DFT results

silver copper mercury iodide AgCuHgI₄ (#16), +2.4% biaxial strain in the (100) plane, other dimensions held by DFT (PBE) (remark: without LO-TO splitting) → ω_max(Γ) 122 cm-1
W₆PtAg intermetallic (#200) by EAM (force field) (remark: without LO-TO splitting) → ω_max(Γ) 278 cm-1
ordered In₀.₇₅Ga₀.₂₅P (#38), +3.38% shear strain between [100] and [010] by DFT (PBEsol) (remark: without LO-TO splitting) → ω_max(Γ) 339 cm-1
lead tin sulfide PbSn₃S₄ (#166) by MACE-MPA-0 (machine-learned potential) (remark: without LO-TO splitting) → ω_max(Γ) 228 cm-1
La₂FeSiO₆ (#123) by MACE-MPA-0 (machine-learned potential) (remark: without LO-TO splitting) → ω_max(Γ) 813 cm-1
ordered Hg₀.₅Cd₀.₅Se (#156), +3% shear strain between [1-100] and [0001] by DFT (PBEsol) (remark: without LO-TO splitting) → ω_max(Γ) 181 cm-1
Sc₂CrN₂O₂ (#187) by MACE-MPA-0 (machine-learned potential) (remark: without LO-TO splitting) → ω_max(Γ) 569 cm-1
CuSnO2, sheet, +1.6% biaxial strain in its plane by DFT (PBEsol) (remark: without LO-TO splitting) → ω_max(Γ) 527 cm-1